DFT results

At the DFT (PBEsol) level, Cr1 Ta3 (Pm-3n) shows a computed Eg of 0.00 eV.